Simulation summary

Within r²SCAN, Ca-doped Σ3 (111)[1-10] symmetric tilt grain boundary in bcc Mo (one solute atom per 0.69 nm²) (remark: this method missed its lab check) is found to have a minimum segregation energy over all sites, relative to a substitutional site in bulk Mo (negative if bound) of -1.29 eV.
Within RPBE//r2SCAN+rVV10, the reaction Ga* + pyridine(g) → Ga(py)* (py = pyridine) at a top Ga atom (originally bonded to 5 F) on GaF3(01-12) (5-fold-coordinated site) (2.01 nm² cell) (remark: not checked against measurements) is found to have a ΔE_rxn for the ligand-uptake step of -1.03 eV.
Sn on Ga's site next to interstitial F in wurtzite GaN (P63mc) (charge +1, spin 1/2, about C1 symmetry, nucleus: Ga with 4 N at 1.92 to 1.97 Å, 1.94 Å from the atom with the most spin) was studied in HSE06 (remark: the isotropic part lacks core polarization), where its ⁶⁹Ga principal hyperfine coupling constant (smallest in magnitude) equals -73.6 MHz, its ⁶⁹Ga principal hyperfine coupling constant (second largest in magnitude) equals -75.4 MHz and its gallium-69 hyperfine parameter along the principal axis of strongest coupling equals -80.3 MHz.
Within rev-vdW-DF2//r2SCAN+rVV10, HBr adsorbed on bare 4H-SiC(11-20) (coverage 0.93 per nm², intact) (remark: the same calculation in r2SCAN+rVV10 missed its lab check; at best metastable, as a reacted form is lower in r2SCAN+rVV10) is found to have an adsorption energy, defined as E(adsorbate/surface) − E(surface) − E(free adsorbate) of -0.57 eV.
Within PBEsol, a random distribution of Mo on the Rh sublattice of Rh (Fm-3m) (2.9 per 100 lattice sites) is found to have an RMS atomic displacement from lattice sites of 0.02 Å and an ε_max, largest principal strain against the volume-matched perfect crystal, in any cell, ±2 pp of 0.1 %.
The O atom (of those within 4 Å) whose 1s level changes most at an O vacancy (charge +2) in amorphous multicomponent oxide with In, Ga and Zn cations in a mole ratio of 10:1:1 was studied in r2SCAN with a full core hole (remark: such values missed their lab check; a learned potential made the glass; some sites aren't minima in HSE06; some sites include a lasting rearrangement of the glass), where its mean O K-edge XAS centroid shift for the 8 sites bonded to 3 In and 1 Zn, relative to the same atom in the defect-free structure equals -0.34 eV and its site-matched ΔEc of the O K edge relative to the pristine host, averaged over 10 sites bonded to 4 In equals -0.06 eV.
an Be atom occupying an Ru site in amorphous Ru70Ta30 (mean over sites) was studied in r²SCAN (remark: a learned potential made the glass), where its m_Be equals 0 μB and its shortest Be–X distance (X = any atom) equals 2.34 Å.
Within RPBE//rev-vdW-DF2, Zr(CH3O)(MeCp)2(CH2) adsorbed on Al-terminated D023-ZrAl3(110) (remark: the same calculation in rev-vdW-DF2 missed its lab check) is found to have a formation energy referenced to solid Zr and gas-phase CH4, H2O and H2 of 13.60 eV.